Calculated properties

TiMnSe3 [C2/m] by r2SCAN -> mean Mn Bader volume 12.0 Å³, mean Ti Bader volume 9.8 Å³, mean Se Bader volume 29.9 Å³
Pt6Pd6La [Immm] by r2SCAN -> mean La Bader volume 19.6 Å³, mean Pd Bader volume 16.1 Å³, mean Pt Bader volume 17.1 Å³
C7H3NO6U [P2_1/c] by r2SCAN+rVV10 -> mean U Bader volume 14.7 Å³, mean C Bader volume 8.6 Å³, mean O Bader volume 16.7 Å³, mean N Bader volume 13.5 Å³, mean H Bader volume 6.2 Å³
ZnEr2BaO5 [Pnma] by r2SCAN -> mean Ba Bader volume 22.4 Å³, mean Er Bader volume 12.3 Å³, mean Zn Bader volume 9.3 Å³, mean O Bader volume 13.0 Å³
Ge3Br5F [Cm] by r2SCAN+rVV10 -> mean Ge Bader volume 20.4 Å³, mean Br Bader volume 37.7 Å³, mean F Bader volume 17.2 Å³
Ag5Cu [Cm] by r2SCAN -> mean Cu Bader volume 13.4 Å³, mean Ag Bader volume 17.0 Å³
InZr6Sc [P4/mmm] by r2SCAN -> mean Sc Bader volume 13.4 Å³, mean Zr Bader volume 23.5 Å³, mean In Bader volume 29.1 Å³
InBi2Tl3S6 [C2/m] by r2SCAN+rVV10 -> mean Tl Bader volume 29.2 Å³, mean Bi Bader volume 22.0 Å³, mean In Bader volume 15.5 Å³, mean S Bader volume 27.1 Å³
Sn2Mn2Sc2C [C2/m] by r2SCAN -> mean Sc Bader volume 11.4 Å³, mean Mn Bader volume 14.2 Å³, mean Sn Bader volume 29.5 Å³, mean C Bader volume 14.6 Å³
Rh5RbS8 [C2/m] by r2SCAN -> mean Rb Bader volume 26.8 Å³, mean Rh Bader volume 14.1 Å³, mean S Bader volume 20.9 Å³
tetragonal tungsten bronze Ta5Ba3O15 by r2SCAN -> mean Ba Bader volume 22.4 Å³, mean Ta Bader volume 9.2 Å³, mean O Bader volume 13.6 Å³
Ba6O5F [C2/m] by r2SCAN -> mean Ba Bader volume 25.6 Å³, mean O Bader volume 17.1 Å³, mean F Bader volume 15.3 Å³
Mn2CoRu [P4/mmm] by r2SCAN -> mean Mn Bader volume 10.5 Å³, mean Co Bader volume 12.7 Å³, mean Ru Bader volume 16.6 Å³
HgKP3O9 [P2_12_12_1] by r2SCAN -> mean K Bader volume 19.1 Å³, mean Hg Bader volume 18.2 Å³, mean P Bader volume 2.9 Å³, mean O Bader volume 16.3 Å³
Ni4Ca2Ge3P [P-4m2] by r2SCAN -> mean Ca Bader volume 12.8 Å³, mean Ni Bader volume 14.5 Å³, mean Ge Bader volume 18.6 Å³, mean P Bader volume 18.2 Å³
Ni3Sb4O6F6 [I-43m] by r2SCAN+U -> mean Ni Bader volume 8.5 Å³, mean Sb Bader volume 19.8 Å³, mean O Bader volume 13.6 Å³, mean F Bader volume 13.3 Å³
AlCoFeB2 [Amm2] by r2SCAN -> mean Fe Bader volume 11.4 Å³, mean Co Bader volume 11.7 Å³, mean Al Bader volume 5.8 Å³, mean B Bader volume 7.9 Å³
Mg4RhPdSi2 [P-6m2] by r2SCAN -> mean Mg Bader volume 6.4 Å³, mean Rh Bader volume 33.9 Å³, mean Pd Bader volume 31.4 Å³, mean Si Bader volume 21.9 Å³
AgZnS2O8 [C2/m] by r2SCAN -> mean Ag Bader volume 15.7 Å³, mean Zn Bader volume 8.6 Å³, mean S Bader volume 3.5 Å³, mean O Bader volume 14.3 Å³
Rh2RuV [P4/mmm] by r2SCAN -> mean V Bader volume 9.1 Å³, mean Ru Bader volume 14.8 Å³, mean Rh Bader volume 14.9 Å³
PdNi3Ti3As4 [Pm] by r2SCAN -> mean Ti Bader volume 10.2 Å³, mean Ni Bader volume 12.5 Å³, mean Pd Bader volume 17.3 Å³, mean As Bader volume 19.9 Å³
InSb3Te6 [P2_1/m] by r2SCAN+rVV10 -> mean In Bader volume 22.1 Å³, mean Sb Bader volume 26.8 Å³, mean Te Bader volume 39.8 Å³
ZrHf2Mg3N6 [C2/m] by r2SCAN -> mean Mg Bader volume 4.9 Å³, mean Hf Bader volume 10.2 Å³, mean Zr Bader volume 10.3 Å³, mean N Bader volume 15.0 Å³
Zn3AuRh2 [Cmmm] by r2SCAN -> mean Rh Bader volume 16.6 Å³, mean Au Bader volume 18.4 Å³, mean Zn Bader volume 10.7 Å³